- BaSrMnO<sub>4</sub> (space group I4mm): r2SCAN+U net magnetic moment 0.00 μB/atom
- La<sub>2</sub>NpN<sub>4</sub> (space group Pbam): r2SCAN meta-GGA net magnetic moment 0.00 μB/atom
- Fe<sub>2</sub>NiIr (space group I4/mmm): r2SCAN meta-GGA net magnetic moment 0.00 μB/atom
- Hf<sub>2</sub>FePd<sub>9</sub> (space group P4/mmm): r2SCAN meta-GGA net magnetic moment 0.00 μB/atom
- VW<sub>2</sub>Ru<sub>5</sub>B<sub>2</sub> (space group P4/mbm): r2SCAN meta-GGA net magnetic moment 0.00 μB/atom
- Pt<sub>2</sub>VGa (space group P4/mmm): r2SCAN meta-GGA net magnetic moment 0.00 μB/atom
- Sr<sub>6</sub>Ca<sub>2</sub>CuCo<sub>7</sub>O<sub>24</sub> (space group P1): r2SCAN+U net magnetic moment 0.47 μB/atom
- Li<sub>2</sub>ScPuTe<sub>4</sub> (space group P2/m): r2SCAN+rVV10 net magnetic moment 0.00 μB/atom